First-principles data

TM predicts that Ag₂CdTe₄Zr (#121) (remark: doubtful) has a mean electron mass of 0.50 electron masses. HISS predicts that ordered Cu₂ZrSe₁.₅S₁.₅ (#8) has a mean electron mass of 0.73 electron masses. LDA predicts that Ag₂SrTe₂ (#164) has a mean electron mass of 0.09 electron masses. PBEsol predicts that AlGaSSe₂ (#9) has a mean electron mass of 0.21 electron masses.